According to r²SCAN+rVV10, the LaMg2 (111)/PtSn2 (111) interface has a work of separation of 1.98 J m-2, a minimum interfacial distance of 2.97 Å and a contact potential difference of -1.20 eV.
According to r²SCAN+rVV10, the SrNbO3 (101)/silver copper sulfide (010) interface (remark: this method failed a lab check: work of separation) has a work of separation of 1.32 J m-2.